Simulation summary

compound, symmetry, system, functional, volume [Å³/atom]
Mg₂CdZnSe₂S₂, Cm, -, SevenNet-0 (machine-learned potential), 25
Zn2YSnN, P4/mmm, -, PET-OMat-S (machine-learned potential), 18
MgIn₂SeS₂Te, P1, -, DFT-r2SCAN, 29
Y2OsAgC, P4/mmm, -, DFT-HSE06, 19
Bi3SbS4Br4, P1, +2.4% biaxial strain in the (100) plane, rVV10, 29
Ni₄Mn₃Cu intermetallic, Fmm2, -, PET-OMat-S (machine-learned potential), 12
Li₃Nb₃Fe₂OsSn₃, Imm2, -, DFT-r2SCAN, 15
BaSrZnWO6, F-43m, -, DFT-r2SCAN, 13